Computed values

Task: estimate the HSE06 (partly with r²SCAN force constants) + T-matrix and Boltzmann transport result for the point defect Zr_Al in zincblende AlP (defect charge +1, carrier-phonon scattering not included) (remark: the same calculation in r2SCAN missed its lab check on dopants that give free carriers; the defect's scattering is probably a little low; from a small supercell, whose images affect the defect strongly).
Answer: threshold defect concentration (lowering the lattice thermal conductivity at 300 K by 10%) 2.6e+18 cm⁻³ and threshold defect concentration (lowering the lattice thermal conductivity at 300 K by 50%) 5.9e+19 cm⁻³

Task: estimate the optB88-vdW//rev-vdW-DF2 result for the reaction CoCl2(g) + CH3OH(g) → Co(s) + HCHO(g) + 2 HCl(g) (remark: this method missed its lab check, putting depositions too far uphill).
Answer: electronic reaction energy -0.17 eV, reaction free energy with each gas at 1 bar (200 °C) -0.86 eV, reaction free energy with each gas at 1 bar (300 °C) -0.95 eV and reaction free energy with each gas at 1 bar (400 °C) -1.04 eV

Q: What does HSE06 (partly with r²SCAN force constants) + T-matrix and Boltzmann transport give for the point defect As_N in BN in F-43m (defect charge +2, carrier-phonon scattering not included) (remark: the same calculation in r2SCAN missed its lab check on dopants that give free carriers; the defect's scattering is probably a little low; rough, as it's largely extrapolated to long waves; rough, as its electronic state depends on the k-points; the force constants are rough)?
A: The lattice thermal conductivity at 300 K (1e21 defects/cm³) is 81.4 W/(m K).

Q: What does PBEsol give for wurtzite-structure Al0.83Sc0.17N with 4.17% of its cation sites occupied by Lu (fully relaxed, one Al38Sc8Lu2N48 SQS, uniform switching through the layered hexagonal (P6_3/mmc) structure) (remark: not checked against measurements)?
A: The switching barrier is 115.4 meV per formula unit, the energy of the reversed state relative to the start, with the dopants left in place is 0.9 meV per formula unit and the spontaneous polarization (half the charge switched along c) is 119.7 μC/cm².

Task: estimate the B3LYP-D4/C-PCM with 12 explicit outer waters result for [Ni(H2PO4)2(H2O)4] in aqueous solution (octahedral, triplet, ligand bound by 2 phosphoryl O, protonated at phosphoryl O ×4; ligand, in any protonation state: phosphate).
Answer: mean bond length from Ni to the ligand's phosphoryl O 2.089 Å, mean bond length from Ni to water 2.102 Å, number of hydrogen bonds donated to the outer waters 7 and number of hydrogen bonds accepted from the outer waters 7

Task: estimate the ωB97M-V//ωB97X-D3(BJ) result for the gas-phase dissociation TeMe2⁻ → TeMe + CH3⁻ (remark: not checked against measurements; the ion is at best metastable).
Answer: dissociation energy at 0 K 1.61 eV

Q: What does rev-vdW-DF2 give for Ta(N(CH3)2)5 on Al-terminated Al3Ta(110) (remark: this method missed its lab check)?
A: The adsorption energy (negative if bound) is -0.87 eV and the formation energy (against Ta(s), CH4(g), NH3(g) and H2(g)) is 7.64 eV.

Q: What does HSE06 ΔSCF on r²SCAN geometries give for the (C_Ge–Si_Ge) defect complex in diamond-cubic Ge in Fd-3m (at the measured lattice, charge 0, atom: Ge with 1 C at 2.12 Å and 3 Ge at 2.50 to 2.51 Å, 2.1 Å from the defect) (remark: such values missed their lab check; one k-point can split like atoms by about 0.3 eV)?
A: The core-level Ge 2p binding-energy shift (relative to the perfect crystal) is 0.39 eV.